First-principles data

free-standing (001) slab of monoclinic (P21/c) ZrO2 with 6 cation layers, surface loading of 3 H2O for every 27 Å² of each face by HSE06 on r2SCAN+rVV10 geometries (remark: not checked against measurements; some molecules are loosely bound and turn easily; sensitive to the arrangement of H) -> magnitude of the vacuum-level offset between the two faces 1.00 eV, ΔIP vs. bare film (bulk VBM reference, mean of both surfaces) -1.00 eV
slab model of the tetragonal Hf0.5Zr0.5O2 (001) surface (P42/nmc, free-standing, 6 cation layers), indices defined for lattice constants 3.6, 3.6, 5.2 Å, hafnium and zirconium occupying alternate planes, double-sided adsorption with 2 NH3 per side in a 26 Å² cell by r2SCAN on r2SCAN+rVV10 geometries (remark: not checked against measurements; it may have no barrier to the lower form; sensitive to the arrangement of H; only metastable) -> magnitude of the vacuum-level offset between the two faces 0.00 eV
a free-standing (001) film of 6 cation layers cut from monoclinic (P21/c) HfO2, with 2 NH3 taken up on each face per 26 Å² cell by r2SCAN+rVV10 (remark: not checked against measurements; sensitive to the arrangement of H) -> magnitude of the vacuum-level offset between the two faces 0.00 eV, ΔIP vs. bare film (bulk VBM reference, mean of both surfaces) -3.23 eV
freestanding (110)-oriented film of rocksalt MgO (Fm-3m, 10 cation layers thick), 2 by 2 cell, each surface having taken up 3 H2O for every 50 Å² by r2SCAN on r2SCAN+rVV10 geometries (remark: not checked against measurements; sensitive to the arrangement of H) -> magnitude of the vacuum-level offset between the two faces 0.14 eV
8-cation-layer α-Al2O3(01-12) slab (corundum, R-3c) in vacuum, top and bottom surfaces each with 2 H2O added per 24 Å², Miller indices of the 4.8 × 4.8 × 13.0 Å cell by LDA on r2SCAN+rVV10 geometries (remark: not checked against measurements; sensitive to the arrangement of H) -> magnitude of the vacuum-level offset between the two faces 0.01 eV
a free-standing (101) film of 4 cation layers cut from anatase (I41/amd) TiO2, 2×1 cell, with 2 NH3 taken up on each face per 39 Å² cell by r2SCAN+rVV10 (remark: not checked against measurements; sensitive to the arrangement of H) -> magnitude of the vacuum-level offset between the two faces 0.01 eV, ΔIP vs. bare film (bulk VBM reference, mean of both surfaces) -3.01 eV
unsupported 8-cation-layer slab model of the (110) surface of cubic fluorite CeO2 (Fm-3m), surface loading of 4 H2O for every 42 Å² of each face by LDA on r2SCAN+rVV10 geometries (remark: not checked against measurements; sensitive to the arrangement of H) -> magnitude of the vacuum-level offset between the two faces 0.00 eV